DFT results

PBEsol predicts that HfZr3B4 in Cm has a cell volume per atom of 13 Å^3/atom.

LDA predicts that Li₃TlI₄ in Cmmm has a CBM effective mass of 0.30 m₀.

PBEsol gives CaAg₂S₂ in I4/mmm (remark: without LO-TO splitting) a highest Γ-point phonon frequency of 276 cm-1.

MACE-MPA-0 (machine-learned potential) gives GaSc₂AlN₄ in Cm a bulk modulus of 208 GPa.

r²SCAN gives Cu₂InGaSe₄ in I4̄2m a cell volume per atom of 23 Å^3/atom.

SCAN+rVV10 gives V₆RhNi in Pm3̄ a formation energy of -0.3 eV/atom.

r²SCAN predicts that BaIrAs2 in R-3m has a (ρλ)_ab of 15.15 10⁻¹⁶ Ω m² and a c-axis resistivity scaling figure of merit (ρ0λ) of 31.82 10⁻¹⁶ Ω m².

AM05 predicts that Ir₂Si in Fm3̄m has a cell volume per atom of 15 Å^3/atom.